First-principles data

Crystal  Space group  System  Method  Remark  Result
tetragonal P42/nmc HfO2 containing 75 substitutional Zr atoms per 100 cation sites (dopants successively filling adjacent cation sheets normal to the polar phase's [100] direction)  -  Zr24Hf8O64 periodic cell, no epitaxial constraint, relaxed lattice  r2SCAN+rVV10  -  crystallographic density 7.207 g/cm3; effective polar-mode frequency 189 1/cm
TaC (amorphous)  -  nspin = 1  RPBE on rescaled r2SCAN cells  not checked against measurements; a learned potential made the glass  mass-to-volume ratio 12.85 g/cm3
polar orthorhombic (Pca21) ZrO2 with Sr on 3.12% of the cation sites and compensating vacancies on 1.56% of the O sites  -  (001) film at -2% biaxial strain, one quasi-random Zr31SrO63 cell  r2SCAN+rVV10  -  crystallographic density 6.124 g/cm3; effective polar-mode frequency 318 1/cm
ZrO2 in the tetragonal P42/nmc structure with Ca replacing 3.12% of the cations, charge-balanced by vacancies on 1.56% of the O sites  -  on a (111) polar-phase template at -2% epitaxial strain, in its own energetically favored orientation, one Zr31CaO63 quasirandom configuration  r2SCAN+rVV10  -  crystallographic density 6.016 g/cm3; effective polar-mode frequency 220 1/cm
m-phase HfO2 (P21/c), Al dopant at 6.25% of cation sites, O vacancies at 1.56% (charge-compensating) and 1.56% (uncompensated) of O sites  -  fully relaxed, single Hf30Al2O62 SQS  r2SCAN+rVV10  -  crystallographic density 9.786 g/cm3; effective polar-mode frequency 348 1/cm
Al0.75Sc0.25N (wurtzite), Zr content 6.25% of cation sites, compensating cation vacancies 2.08% of cation sites  -  (0001) film, εxx = εyy = 0%, single SQS cell (Al32Sc12Zr3N48)  r2SCAN+rVV10  -  crystallographic density 3.545 g/cm3; effective frequency of polar phonons polarised perpendicular to c 607 1/cm; c-axis effective polar phonon wavenumber 447 1/cm
solid Co2Sn2(Me)6(C2)(CO)6 (C2 has SMILES [C-]#[C-])  -  molecular crystal, space group P-1, Z = 2 in the primitive cell  rev-vdW-DF2  -  dens. 2.071 g/cm3
amorphous W54Si36N10  -  melt-quenched  PBEsol  a learned potential made the glass  mass-to-volume ratio m/V 13.1 g/cm3
ZrAl  Cmcm  randomly placed Zr vacancies, 6.2 per 100 lattice sites, or 12% of the Zr sites  PBEsol  many defects may have changed form on relaxing  volumetric mass density 4.74 g/cm3; volume change relative to the perfect crystal with the same number of lattice sites (uncertainty at least 0.5 percentage points) -2.6 %
wurtzite AlN co-doped with Mg (25% of cation sites) and V (12.5% of cation sites)  -  fully relaxed, single Al30Mg12V6N48 SQS  r2SCAN+rVV10  -  crystallographic density 3.272 g/cm3
TiSi2 (titanium disilicide)  Cmcm  vacancies created by randomly removing Si atoms, defect-to-lattice-site ratio 3.0:100, corresponding to 5% of the silicon positions  PBEsol  -  volumetric mass density 4.06 g/cm3; volume change relative to the perfect crystal with the same number of lattice sites (uncertainty at least 0.5 percentage points) -0.8 %
O-deficient, Al-doped monoclinic Hf0.5Zr0.5O2 (P21/c), 6.25% of cation sites holding Al and 1.56% of O sites empty for charge neutrality  -  on a (001) polar-phase template at +2% epitaxial strain, in its own energetically favored orientation, one Hf15Zr15Al2O63 quasirandom configuration  r2SCAN+rVV10  -  crystallographic density 7.672 g/cm3; effective polar-mode frequency 347 1/cm
Hf0.5Zr0.5O2 in the tetragonal P42/nmc structure with Dy replacing 6.25% of the cations, charge-balanced by vacancies on 1.56% of the O sites  -  fully relaxed, single Hf15Zr15Dy2O63 SQS  r2SCAN+rVV10  -  crystallographic density 8.348 g/cm3; effective polar-mode frequency 200 1/cm
O-deficient, Ni-doped monoclinic HfO2 (P21/c), 9.38% of cation sites holding Ni and 4.69% of O sites empty for charge neutrality  -  fully relaxed, single Hf29Ni3O61 SQS  r2SCAN+rVV10  an electronic state is unsure  crystallographic density 9.619 g/cm3; effective polar-mode frequency 344 1/cm
monoclinic (P21/c) HfO2 with Y on 18.8% of the cation sites and compensating vacancies on 4.69% of the O sites  -  stress-free, one quasi-random Hf26Y6O61 cell  r2SCAN+rVV10  -  crystallographic density 9.043 g/cm3; effective polar-mode frequency 335 1/cm
Si-doped o-HfO2 (Pca2₁) at 12.5% of the cation sites, with the dopants layered in successive adjacent cation planes perpendicular to a  -  Hf28Si4O64 periodic cell, no epitaxial constraint, relaxed lattice  r2SCAN+rVV10  -  crystallographic density 9.853 g/cm3; effective polar-mode frequency 308 1/cm
Y,Gd-codoped polar orthorhombic (Pca2_1) HfO2 with Y on 6.25% and Gd on 6.25% of the cation sites and compensating vacancies on 3.12% of the O sites  -  fully relaxed, single Hf28Y2Gd2O62 SQS  r2SCAN+rVV10  -  crystallographic density 9.902 g/cm3; effective polar-mode frequency 293 1/cm
O-deficient, Fe-doped monoclinic ZrO2 (P21/c), 18.8% of cation sites holding Fe and 4.69% of O sites empty for charge neutrality  -  fully relaxed, single Zr26Fe6O61 SQS  r2SCAN+rVV10  an electronic state is unsure  crystallographic density 5.545 g/cm3; effective polar-mode frequency 341 1/cm
Hf0.5Zr0.5O2 in the tetragonal P42/nmc structure with Ga replacing 12.5% of the cations, charge-balanced by vacancies on 3.12% of the O sites  -  on a (001) polar-phase template at 0% epitaxial strain, in its own energetically favored orientation, one Hf14Zr14Ga4O62 quasirandom configuration  r2SCAN+rVV10  the tetragonal cell is distorted, and is tetragonal only on average  crystallographic density 7.874 g/cm3; effective polar-mode frequency 267 1/cm
monoclinic (P21/c) HfO2 with Sn on 3.12% of the cation sites and uncompensated vacancies on 1.56% of the O sites  -  stress-free, one quasi-random Hf31SnO63 cell  r2SCAN+rVV10  -  crystallographic density 10.110 g/cm3; effective polar-mode frequency 338 1/cm
Ru (ruthenium metal)  P6_3/mmc  boron atoms inserted at random interstitial positions, defect-to-lattice-site ratio 12.0:100  PBEsol  -  volumetric mass density 11.9 g/cm3; volume change relative to the perfect crystal with the same number of lattice sites (uncertainty at least 0.5 percentage points) 7.6 %
wurtzite AlN co-doped with Mg (16.7% of cation sites) and Sn (16.7% of cation sites)  -  fully relaxed, single Al32Mg8Sn8N48 SQS  r2SCAN+rVV10  -  crystallographic density 4.053 g/cm3; effective frequency of polar phonons polarised perpendicular to c 599 1/cm; c-axis effective polar phonon wavenumber 549 1/cm
HfO2 (polar orthorhombic, No. 29) doped with Al on 12.5% of cation sites and F on 6.25% of anion sites  -  fully relaxed, single Hf28Al4O60F4 SQS  r2SCAN+rVV10  a more distorted form of the stress-free polar phase is lower  crystallographic density 9.708 g/cm3; effective polar-mode frequency 296 1/cm
wurtzite-structure AlN with 8.33% of its cation sites occupied by La  -  (0001) film, εxx = εyy = -2%, single SQS cell (Al44La4N48)  r2SCAN+rVV10  -  crystallographic density 3.867 g/cm3; effective frequency of polar phonons polarised perpendicular to c 614 1/cm; c-axis effective polar phonon wavenumber 553 1/cm
tetragonal (P42/nmc) Hf0.5Zr0.5O2 with Al on 6.25% of the cation sites, Ge on 3.12% of the cation sites and compensating vacancies on 1.56% of the O sites  -  stress-free, one quasi-random Zr15Hf14Al2GeO63 cell  r2SCAN+rVV10  the tetragonal cell is distorted, and is tetragonal only on average  crystallographic density 7.833 g/cm3; effective polar-mode frequency 266 1/cm
tetragonal (P42/nmc) Hf0.5Zr0.5O2 doped with 6.25 at.% Ti (cation basis)  -  on a (111) polar-phase template at -1% epitaxial strain, in its own energetically favored orientation, one Hf15Zr15Ti2O64 quasirandom configuration  r2SCAN+rVV10  the tetragonal cell is distorted, and is tetragonal only on average  crystallographic density 7.997 g/cm3; effective polar-mode frequency 232 1/cm
monoclinic (P21/c) HfO2 with Lu on 6.25% of the cation sites and Nb on 6.25% of the cation sites  -  stress-free, one quasi-random Hf28Lu2Nb2O64 cell  r2SCAN+rVV10  -  crystallographic density 9.921 g/cm3; effective polar-mode frequency 341 1/cm
RhAl (rhodium aluminide)  Pm-3m  vacancies created by randomly removing Al atoms, defect-to-lattice-site ratio 11.8:100, corresponding to 24% of the aluminum positions  PBEsol  -  volumetric mass density 8.31 g/cm3; volume change relative to the perfect crystal with the same number of lattice sites (uncertainty at least 0.5 percentage points) -5.9 %
polar Pca2₁ ZrO2 containing Cr on 12.5% of cation sites together with compensating O-site vacancies on 3.12% of O sites  -  fully relaxed, single Zr28Cr4O62 SQS  r2SCAN+rVV10  -  crystallographic density 5.825 g/cm3; effective polar-mode frequency 303 1/cm
monoclinic (P21/c) ZrO2  -  clamped to the polar phase's (111) plane at +3% biaxial strain, in its own lowest orientation  r2SCAN+rVV10  -  crystallographic density 5.952 g/cm3; effective polar-mode frequency 335 1/cm
tetragonal (P42/nmc) Hf0.5Zr0.5O2 with Y on 3.12% of the cation sites, Gd on 3.12% of the cation sites and compensating vacancies on 1.56% of the O sites  -  stress-free, one quasi-random Hf15Zr15YGdO63 cell  r2SCAN+rVV10  -  crystallographic density 8.221 g/cm3; effective polar-mode frequency 200 1/cm
vacancy-compensated Na-doped wurtzite ZnO (Na on 4.17% of cation sites, vacancies on 2.08% of O sites)  -  fully relaxed, single Zn46Na2O47 SQS  r2SCAN+rVV10  -  crystallographic density 5.546 g/cm3; effective frequency of polar phonons polarised perpendicular to c 402 1/cm; c-axis effective polar phonon wavenumber 371 1/cm